Calculated properties

crystal & symmetry & system & theory & result \\
\hline
monoclinic zirconium tetrachloride (ZrCl$_4$) & P2/c & - & GGA-PBE & net magnetic moment 0.00 μB per atom \\
monoclinic SrCu$_2$ZnOSe$_2$ & C2 & spin-paired calculation & r²SCAN & calculated least direct gap 0.65 eV \\